DFT results

compound	space group	theory	bulk elastic modulus [GPa]	experiment
FeRuO4	I41md	r2SCAN	187	-
SnGeP4	Pbam	r2SCAN	20	-
Fe8NH	P4/mmm	r2SCAN	178	-
MgMnO2	R-3m	r2SCAN+U	163	-
Rb3S2F	R-3c	r2SCAN+rVV10	22	-
Fe2O3·5H2O	C2	r2SCAN+U+rVV10	39	-
Ni4SbAs3	P21/m	r2SCAN	140	-
ScHf3N4	Pm-3m	r2SCAN	268	-
YMnC2	Cmcm	r2SCAN	173	-
AgZrNSe	Pmn21	r2SCAN	91	-
Cs2BaMn4P4	I4/mmm	r2SCAN+rVV10	32	-
FePd7	I4/mmm	r2SCAN	185	-
Fe5Co6Si4	P-4m2	r2SCAN	224	-
Cr2FeP3	P21/c	r2SCAN	146	-
TaMoC2	R-3m	r2SCAN	341	-
CuPdP2O7	Cc	r2SCAN+rVV10	90	-
Ti2Cr2GaC3	P6_3/mmc	PBEsol	202	-
Gd2W2O9	P2_1/c	r2SCAN	132	-
VCr3MnSn	P3m1	r2SCAN	95	-
FePd3Ge4	Pm	PBEsol	148	-
KLiHgGe	P21/m	r2SCAN	13	-
CoFe3In3SnO12	R3	r2SCAN+U	187	-
V3CoNi2Si3	Pnma	r2SCAN	174	-
MnAuGa	P6_3/mmc	r2SCAN	105	-
ZnSiO3	I-4m2	r2SCAN	81	ZnSiO3 (clinopyroxene P21/c): bulk modulus 68 GPa (high-pressure phase)
Sc10Ti13N27	C2/m	r2SCAN	192	-
Ta20Os7Au3	Amm2	r2SCAN	257	-
Sc2S3 (scandium(III) sulfide)	C2/m	r2SCAN+rVV10	64	-
KCN (potassium cyanide)	P6_3mc	r2SCAN	12	KCN (NaCl type, Fm-3m): bulk modulus 14.3 GPa
Fe3CoAs4	P2_1/m	r2SCAN	110	-
Ba2LaNb5O15	P4/mbm	r2SCAN	175	-
La6Ni23	Fm-3m	r2SCAN	96	-